Computed values

Q: What does HSE06 hybrid DFT give for a sheet of AgBSe2?
A: The calculated largest energy gap near the Fermi level is 2.432 eV and the calculated E_gap (HOMO-LUMO) is 2.432 eV.

Task: estimate the PBE0 result for C substituting for O (6-fold site) in Ba3SrNb2O9 (P-3m1) (1 in 18).
Answer: calculated largest energy gap near the Fermi level 2.203 eV, calculated E_gap (HOMO-LUMO) 2.203 eV, total magnetic moment per cell 2 μ_B and largest single-site spin moment (m_max) 0.752 μ_B

Q: What does HSE06 hybrid DFT give for monoclinic BiNa₂SbO₄ (C2)?
A: The calculated largest energy gap near the Fermi level is 2.029 eV and the calculated E_gap (HOMO-LUMO) is 2.029 eV.

Task: estimate the r2SCAN meta-GGA result for a neutral Mg self-interstitial in tetragonal ordered RbMg₀.₅Zn₀.₅F₃ (P4/mmm) (30-atom cell).
Answer: calculated largest energy gap near the Fermi level 4.130 eV and calculated E_gap (HOMO-LUMO) 4.130 eV

Task: estimate the PBE0 result for Sn incorporated on the Bi sublattice in monoclinic Ba₂SrNBi (P2/m) (1 in 6) (remark: doubtful).
Answer: calculated largest energy gap near the Fermi level 0.397 eV and calculated E_gap (HOMO-LUMO) 0.397 eV

Task: estimate the HSE06 hybrid DFT result for Pb incorporated on the Al sublattice (site 1 of 2) in triclinic LiHAlPO₅ (P1̄) (1 in 4).
Answer: calculated largest energy gap near the Fermi level 3.942 eV, calculated E_gap (HOMO-LUMO) 1.102 eV, total magnetic moment per cell 1 μ_B and largest single-site spin moment (m_max) 0.254 μ_B

Task: estimate the r²SCAN+rVV10 result for Sb incorporated on the Se sublattice (site 1 of 3) in trigonal ordered W₀.₅Mo₀.₅Se₁.₅Te₀.₅ (P3̄m1) (1 in 24).
Answer: calculated largest energy gap near the Fermi level 0.402 eV and calculated E_gap (HOMO-LUMO) 0.000 eV

Q: What does HSE06 hybrid DFT give for a neutral O-site vacancy (site 1 of 4) in monoclinic Ti₂Ga₂O₇ (P2₁/c) (44-atom cell)?
A: The calculated largest energy gap near the Fermi level is 2.735 eV and the calculated E_gap (HOMO-LUMO) is 2.237 eV.

Task: estimate the RS-DDH result for double perovskite La₂MgGeO₆.
Answer: calculated largest energy gap near the Fermi level 6.570 eV and calculated E_gap (HOMO-LUMO) 6.570 eV

Q: What does HSE06 hybrid DFT give for a neutral Ru antisite on the Al site (next to 4 Al and 4 Ru) in cubic Al₂RuTi (F4̄3m) (32-atom cell)?
A: The calculated largest energy gap near the Fermi level is 0.301 eV, the calculated E_gap (HOMO-LUMO) is 0.301 eV, the total magnetic moment per cell is 5 μ_B and the largest single-site spin moment (m_max) is 1.790 μ_B.

Q: What does HSE06 hybrid DFT give for monoclinic lithium indium diphosphate (P2₁)?
A: The calculated largest energy gap near the Fermi level is 6.173 eV and the calculated E_gap (HOMO-LUMO) is 6.173 eV.

Task: estimate the TM result for a neutral Sr-site vacancy in cubic Sr₄LiB₃N₆ (Im3̄m) (28-atom cell) (remark: doubtful: the moment doesn't fit the electron count, so bands are partly filled on this k-mesh).
Answer: calculated largest energy gap near the Fermi level 2.090 eV and calculated E_gap (HOMO-LUMO) 0.000 eV